Calculated properties

| Formula | System | Theory | Remark | Reflected He kinetic energy [eV] | He energy retention on reflection [%] | He reflection angle (from the surface normal) [°] | Scattering angle of reflected He relative to the incident direction [°] |
|---|---|---|---|---|---|---|---|
| bare W(100) | one impact of a neutral 15 eV He atom, incident along the normal, on a line that passes 1.86 Å from W at the top and 1.99 Å from W at the top, slab at 0 K | r2SCAN molecular dynamics | not checked against measurements; one trajectory, not a mean | 11.31 | 75.4 | 37 | 143 |